Compound	Space group	Theory	Energy of mixing ΔE_mix (reference states: Sb6TeO12 and Lu6TeO12, both in space group R-3) [meV per atom]
triclinic Lu3Sb3TeO12	P1	HSE06+D3	44.66